DFT results

* m-HfO2, Va_O-Lu_Hf pair, charge 0, spin 1/2, on the O site with 3 Hf at a mean 2.08 Å, about C1 symmetry, nucleus: Hf with 6 O at 2.04 to 2.23 Å, 3.44 Å from the atom with the most spin: hybrid DFT (HSE06) (remark: hardly checked against measurements for such a metal; the orbital term is left out, and may be large; the isotropic part lacks core polarization) smallest-magnitude principal value of the ¹⁷⁷Hf hyperfine tensor 70.2 MHz, ¹⁷⁷Hf principal hyperfine coupling constant (middle by magnitude) 74.0 MHz, hafnium-177 hyperfine interaction tensor eigenvalue farthest from zero 102 MHz
* ordered Hf0.5Zr0.5O2 in Pc, no. 7, H_i-La_Zr pair, polar orthorhombic phase, Hf and Zr in alternate (001) planes, charge +1, spin 1/2, about C1 symmetry, nucleus: Hf with 7 O at 2.01 to 2.28 Å, 4.01 Å from the atom with the most spin: hybrid DFT (HSE06) (remark: a lower, rearranged state exists; the isotropic part lacks core polarization) smallest-magnitude principal value of the ¹⁷⁷Hf hyperfine tensor 11.3 MHz, ¹⁷⁷Hf principal hyperfine coupling constant (middle by magnitude) 11.7 MHz, hafnium-177 hyperfine interaction tensor eigenvalue farthest from zero 26.5 MHz
* m-ZrO2, O_i-Hf_Zr pair, charge -1, spin 1/2, about C1 symmetry, nucleus: Hf with 7 O at 2.05 to 2.26 Å, part of the defect, 3.23 Å from the atom with the most spin: hybrid DFT (HSE06) (remark: this charge is never the stable one; the isotropic part lacks core polarization) smallest-magnitude principal value of the ¹⁷⁷Hf hyperfine tensor -10.1 MHz, ¹⁷⁷Hf principal hyperfine coupling constant (middle by magnitude) -10.2 MHz, hafnium-177 hyperfine interaction tensor eigenvalue farthest from zero -11.3 MHz
* β-Si3N4, Si_N-Hf_Si pair, charge 0, spin 1/2, on the N site with 3 Si at a mean 1.74 Å, about C1 symmetry, nucleus: Hf with 4 N at 2.02 to 2.83 Å, part of the defect, 2.68 Å from the atom with the most spin: hybrid DFT (HSE06) (remark: the isotropic part lacks core polarization) smallest-magnitude principal value of the ¹⁷⁷Hf hyperfine tensor -3.39 MHz, ¹⁷⁷Hf principal hyperfine coupling constant (middle by magnitude) -16.6 MHz, hafnium-177 hyperfine interaction tensor eigenvalue farthest from zero 27.9 MHz
* HfSiO4 in I4_1/amd, no. 141, H_i-Si_Hf pair, charge +2, spin 1/2, about C1 symmetry, nucleus: Hf with 8 O at 2.05 to 2.56 Å, 2.15 Å from the atom with the most spin: hybrid DFT (HSE06) (remark: the isotropic part lacks core polarization) smallest-magnitude principal value of the ¹⁷⁷Hf hyperfine tensor -15.1 MHz, ¹⁷⁷Hf principal hyperfine coupling constant (middle by magnitude) -16.4 MHz, hafnium-177 hyperfine interaction tensor eigenvalue farthest from zero -17.3 MHz